First-principles data

* ordered NaTa0.5Nb0.5O3 (No. 148), (11-20) surface, 8.3-Å-thick slab: WC (remark: doubtful: it includes the strain energy of another functional's geometry) E_surf 1.24 J/m²
* ordered PdSi0.25Ge0.75 (No. 107): PW91 density of electronic states g(E) within roughly 0.4 eV on either side of the Fermi level 0.261 states/eV per atom
* ordered Hf0.5Ti0.5O2 (No. 11): MACE-MPA-0 (machine-learned potential) volume per atom 11.9 Å³/atom
* Si2CGe (No. 156), (11-20) surface, 6.8-Å-thick slab: LDA ionization potential 4.65 eV
* Zn2CaSb2 (No. 164), (11-20) surface, 6.7-Å-thick slab: PBEsol (remark: doubtful: it includes the strain energy of another functional's geometry) E_surf 0.66 J/m²
* Ni5PtFeMn (No. 123): MACE-MPA-0 (machine-learned potential) Hill shear modulus 95.49 GPa, E_Hill 246.9 GPa, elastic modulus C11 289.7 GPa, elastic modulus C12 153.4 GPa, elastic modulus C13 158.1 GPa, elastic modulus C33 269.1 GPa
* In3ScO6 (No. 146): PBEsol (remark: doubtful) reciprocal of the direction-averaged inverse hole effective mass 1.990 m0
* HfS2, bromine-on-sulfur substitution (Br_S) in a sheet, 1/24 substitution: MACE-MPA-0 (machine-learned potential) energy of substitution -0.26 eV